Simulation summary

| formula | functional | closest N(ads)–Co(surf) contact [Å] | r_max(C–N), adsorbate-internal bonds [Å] | length of the N–N bond in the adsorbed state [Å] |
|---|---|---|---|---|
| (CH3)2NNH2 adsorbed on Co(0001) | rev-vdW-DF2 | 2.06 | 1.48 | 1.49 |